DFT results

Formula & Case & Functional & Remark & Result \\
\hline
amorphous In-Zn mixed oxide with a molar In-to-Zn ratio of 1:1 & Zn atom (bonded to 4 O; 3.90 Å from the defect) at an O vacancy (charge +2; the missing O was bonded to 4 In; nearest metals In at 2.3 Å, In at 2.5 Å, In at 2.7 Å, In at 2.8 Å and Zn at 3.1 Å) & HSE06 on r2SCAN geometries & such values missed their lab check; a learned potential made the glass; includes a lasting rearrangement of the glass; the sign means little, as η is near 1 & ⁶⁷Zn quadrupolar coupling constant C_Q 13.2 MHz \\
amorphous In-Zn oxide (In:Zn = 1:2) & Zn atom (bonded to 4 O at 1.99 to 2.04 Å) (the higher in coupling of 2 such), defect-free, quenched sample 5 & LAK on r2SCAN geometries & such values missed their lab check; a learned potential made the glass & ⁶⁷Zn quadrupolar coupling constant C_Q 17.8 MHz \\
amorphous In-Zn mixed oxide with a molar In-to-Zn ratio of 5:1 & Zn atom (bonded to 4 O; 2.46 Å from the defect) at interstitial H (charge -1; as H on metal; nearest metals Zn at 1.7 Å, In at 2.0 Å, Zn at 2.5 Å, Zn at 3.2 Å and In at 3.3 Å) & r²SCAN & such values missed their lab check; a learned potential made the glass; usually not the lowest form at this charge & ⁶⁷Zn quadrupolar coupling constant C_Q -18.1 MHz; quadrupolar asymmetry 0.50 \\
a-InGaZnO (In:Ga:Zn = 2:1:3) & Zn atom (bonded to 4 O; 2.73 Å from the defect) at interstitial H (charge -1; as H on metal; nearest metals Zn at 1.7 Å, In at 1.8 Å, Zn at 2.7 Å, Zn at 2.8 Å and Zn at 3.0 Å) & HSE06 on r2SCAN geometries & such values missed their lab check; a learned potential made the glass; usually not the lowest form at this charge; includes a lasting rearrangement of the glass & ⁶⁷Zn quadrupolar coupling constant C_Q 28.3 MHz \\
amorphous Ga-Zn mixed oxide with a molar Ga-to-Zn ratio of 1:1 & Zn atom (bonded to 4 O; 2.65 Å from the defect) at interstitial H (charge -1; as a hydroxyl; nearest metals Ga at 2.4 Å, Ga at 2.6 Å, Zn at 2.7 Å, Ga at 2.8 Å and Ga at 2.8 Å) & LAK on r2SCAN geometries & such values missed their lab check; a learned potential made the glass; metals trap two of the electrons; the sign means little, as η is near 1 & ⁶⁷Zn quadrupolar coupling constant C_Q -24.9 MHz \\
amorphous form of InGaZnO$_{4}$ & Zn atom (with a share of the trapped electrons; neighbours O at 2.03, 2.04 and 2.07 Å; nearest metal In at 2.64 Å; 5.49 Å from the defect) at interstitial H (charge -1; as a hydroxyl; nearest metals Ga at 2.6 Å, Ga at 2.7 Å, In at 2.9 Å, Ga at 3.0 Å and Ga at 3.4 Å) & LAK on r2SCAN geometries & such values missed their lab check; a learned potential made the glass; metals trap two of the electrons, and in HSE06 such forms are almost never as stable as charge +1; includes a lasting rearrangement of the glass & ⁶⁷Zn quadrupolar coupling constant C_Q 20.6 MHz; quadrupolar asymmetry 0.47 \\
a-InGaZnO (In:Ga:Zn = 2:3:1) & Zn atom (bonded to 4 O at 1.86 to 2.05 Å), quenched structure 5, no defects & r2SCAN with semicore states & such values missed their lab check; a learned potential made the glass & ⁶⁷Zn quadrupolar coupling constant C_Q 26.4 MHz \\
amorphous In-Zn oxide (In:Zn = 1:3) & Zn atom (bonded to 4 O; 3.52 Å from the defect) (the lower in coupling of 2 such) at interstitial H (charge -1; as a hydroxyl; nearest metals Zn at 2.2 Å, Zn at 2.4 Å, Zn at 2.5 Å, Zn at 2.5 Å and Zn at 2.6 Å) & r²SCAN & such values missed their lab check; a learned potential made the glass; it may ionize in a larger cell; metals trap two of the electrons, and in HSE06 such forms are almost never as stable as charge +1 & ⁶⁷Zn quadrupolar coupling constant C_Q -25.9 MHz; quadrupolar asymmetry 0.70 \\